{"compound": "the gas-phase insertion Sn(CH3)4 + SiF2 → Sn(SiF2CH3)(CH3)3", "method": "ωB97X-D3(BJ)", "Hirshfeld partial charge on Sn in the reaction product [e]": 0.41, "Hirshfeld partial charge on Si in the reaction product [e]": 0.39}